Hf$_3$Ta$_3$Al$_6$C$_{10}$ [P$\bar{3}$m1, No. 164] by GGA-PBEsol => E$_{form}$ -0.5 eV/atom
PbZn$_2$SeTe$_2$ [Cm, No. 8] by LDA (remark: doubtful: it includes the strain energy of another functional's geometry) => E$_{form}$ -0.3 eV/atom